DFT results

L12 AlPt3 | r²SCAN | net magnetization: 0.00 μB/atom
NiP8Ti (#163) | r²SCAN | calculated energy gap: 0.00 eV
AgCsF6 (#148) | DD-r2SCANH with spin-orbit coupling | calculated energy gap: 5.71 eV
AcAgBi2 (#139) | r²SCAN | cell volume per atom: 30.6 Å^3/atom
Ag5BrF4 (#166) | r2SCAN+rVV10 | width of the hyperbolic energy window: 0.00 eV | C*ab: 0.00 | CIELAB L*: 49 | a* value: 0.00 | b* component in CIE L*a*b* color space: 0.00 | solar absorptance of a flat surface: 83 %
NaLaSe2 (R-3m) | G₀W₀@r2SCAN | lowest direct r2SCAN+G0W0 bandgap: 4.06 eV | difference between the direct and fundamental band gaps (G0W0 from r2SCAN): 0.62 eV
NbPbS2 (#194) | r²SCAN | ΔHf: -0.98 eV per atom
IN3Rb2 (#127) | r2SCAN+rVV10 | calculated energy gap: 4.71 eV
B6Mg2Rh (#51) | r²SCAN | cell volume per atom: 9.3 Å^3/atom
AgORb (#139) | r²SCAN | ion-clamped dielectric constant: 3.56 | lowest Γ-point optical vibrational wavenumber: 40 cm^-1 | highest zone-centre vibrational frequency including the LO shift: 542 cm^-1
Cu2Y (#191) | r²SCAN | net magnetization: 0.00 μB/atom
MgO10P2Ti2 (#2) | r²SCAN | mass density: 3.32 g/cc | energy relative to competing phases: 59 meV atom⁻¹ | cohesive energy: 5.95 eV per atom
CaSiF6 (Fm-3m) | HSE06, on the structure from r2SCAN | electronic contribution to the relative permittivity at the HSE06 level: 1.75
HgMg3Pt2 (#123) | linear response in PBEsol | electron-phonon coupling constant: 0.25
BiRbSr (#129), temperature: 300 | Boltzmann equation in PET-MAD, on a structure that the potential relaxed and DFT didn't | MLIP-BTE ⟨κ_lat⟩ at room temperature: 0.72 W/(m K) | maximum directional lattice thermal conductivity κ_lat at room temperature (BTE with MLIP force constants): 0.85 W/(m K) | lowest principal lattice thermal conductivity (LTC) at room temperature from a phonon BTE calculation with a machine learning potential (MLP): 0.45 W/(m K) | κL,max/κL,min at room temperature (MLIP, BTE): 1.88 | average isotopically pure lattice thermal conductivity at room temperature (BTE, machine-learning potential): 0.72 W/(m K) | MLIP-BTE average phonon linewidth normalized by frequency at room temperature: 4.3 %
M'-type dysprosium tantalate | r²SCAN | ΔHf: -3.59 eV per atom